Simulation summary

With r²SCAN, we obtain for HInZr3 in No. 221 a formation energy per atom of -0.43 eV/atom.